DFT-HSE06 run on HgSi2O4 (P3m1) finished: formation energy = -2.47 eV per atom
DFT-r2SCAN run on Zr2NaCS2 (0001) (P-3m1, No. 164) finished: adsorption energy of whole H2 in r2SCAN = -0.10 eV
DFT-r2SCAN run on AlMo2B2 (Pmmn, No. 59) finished: shear modulus = 176 GPa, Young's modulus = 429 GPa
DFT-r2SCAN run on ScNi2Pt9CuZn3 (Pmmm) finished: density = 15.83 g/cm³, energy above competing phases = 39 meV/atom, cohesive energy = 5.09 eV/atom, states at Fermi level = 0.48 per eV per atom
r2SCAN+U ΔSCF, scaled to measurement run on Lu2CaO4 (Pnma, No. 62) finished: estimated energy of Ce³⁺'s lowest 4f-5d absorption = 2.86 eV
DFT-r2SCAN run on BeWO4 (Pm-3n), neutral W vacancy, W-rich finished: formation energy = 13.64 eV
DFT-r2SCAN run on chalcopyrite AgGaSe2 (I-42d) finished: shear modulus = 17 GPa, Young's modulus = 47 GPa
the study of a defect in HSE06 (with r2SCAN's lattice and size correction) run on wakefieldite (VYO4), substitutional molybdenum impurity at the vanadium site (Mo_V) finished: defect's deepest level by HSE06, from the nearer band edge = 0.65 eV, dopant donor level below the conduction-band bottom, by HSE06 = 0.65 eV
DFT-HSE06 run on AlAuI4 (I-4, No. 82) finished: volume = 42.1 Å³ per atom
DFT-HSE06 run on MgBeSnO4 (Pnma) finished: computed least direct gap = 4.88 eV, density = 5.16 g/cm³, energy above competing phases = -18 meV/atom
a learned potential, on slabs that it relaxed and DFT didn't run on IrSr3O6 (P-31c, No. 163) finished: mean surface energy of the equilibrium shape, from slabs that a learned potential relaxed and DFT didn't = 0.94 J/m², share of the equilibrium shape on its main form of face, from slabs that a learned potential relaxed and DFT didn't = 43 %, flatness of the equilibrium shape, from slabs that a learned potential relaxed and DFT didn't = 1, elongation of the equilibrium shape, from slabs that a learned potential relaxed and DFT didn't = 1.11, sphericity of the equilibrium shape, from slabs that a learned potential relaxed and DFT didn't = 0.94
DFT-r2SCAN run on CrPO4 (Pnma, No. 62) finished: bulk modulus = 131 GPa
DFT-r2SCAN run on ordered RhIn0.5Ga0.5 (P4/mmm, No. 123) finished: magnetic moment = 0.00 μB per atom
DFT-HSE06 run on In2P3N7 (C2/c, No. 15) finished: computed band gap = 2.29 eV
RPBE against the same mixture relaxed again run on Cu18Mg4LaBa (P-6m2, No. 187), compare: mixture finished: energy in RPBE above the mixture of its competing phases = 18 meV per atom
r2SCAN+rVV10 run on Mg2GeTe4 (Fd-3m) finished: shear modulus = 14 GPa, Young's modulus = 38 GPa